- amorphous SiO2 with 4.1 OH per nm², reaction O-H* + MoO2Cl2 → O-MoO2Cl* + HCl at a full inhibitor layer of tris(dimethylamino)(methyl)silane (bound by SiMe(NMe2)3 + H* → SiC5H15N2* + C2H7N; 1.4 per nm²), less one molecule per cell,, 1.45 nm² cell: r2SCAN+rVV10 (remark: one patch of a glass that a learned potential made; the slab has a lower form) transition-state Bader charge of the reacting O atom -1.45 e, transition-state Bader charge of the reacting H atom 0.52 e, transition-state Bader charge of the reacting Mo atom 2.60 e, transition-state Bader charge of the reacting Cl atom -0.63 e
- amorphous HfO2 with 6.7 OH/nm², reaction O-H* + Hf(NEtMe)4 → O-Hf(NEtMe)3* + HNEtMe (Hf(NEtMe)4 = tetrakis(ethylmethylamido)hafnium) at a full inhibitor layer of butanethiol (bound by BuSH + OH* → C4H9S* + H2O; 3.3 per nm²), less one molecule per cell,, 1.19 nm² surface unit cell: r2SCAN+rVV10 (remark: one patch of a glass that a learned potential made) transition-state Bader charge of the reacting O atom -1.33 e, transition-state Bader charge of the reacting H atom 0.57 e, transition-state Bader charge of the reacting Hf atom 2.46 e, transition-state Bader charge of the reacting N atom -1.25 e
- clean Mo(110) surface, reaction MoO2Br2 → MoOBr2* + O* at a full inhibitor layer of acetylacetone (enol) (bound by Hacac → C5H7O2* + ½ H2; 3.3 per nm²), 1.54 nm² surface unit cell: r2SCAN+rVV10 transition-state Bader charge of the reacting O atom -1.03 e
- bare α-Al2O3(0001), reaction H2S → SH* + H* (dissociative adsorption), 1.37 nm² cell: r2SCAN+rVV10 transition-state Bader charge of the reacting O atom -1.63 e, transition-state Bader charge of the reacting Al atom 2.55 e, transition-state Bader charge of the reacting S atom -0.43 e, transition-state Bader charge of the reacting H atom 0.37 e
- amorphous WO3 slab with a surface OH density of 4.1 per nm², modeling the native oxide on tungsten, reaction Ru(dmbd)(CO)3 → Ru(dmbd)(CO)2* + CO (Ru(dmbd)(CO)3 = tricarbonyl(2,3-dimethylbutadiene)ruthenium), 1.46 nm² surface unit cell: r2SCAN+rVV10 (remark: one patch of a glass that a learned potential made) transition-state Bader charge of the reacting O atom -0.95 e, transition-state Bader charge of the reacting Ru atom 0.89 e, transition-state Bader charge of the reacting C atom 1.12 e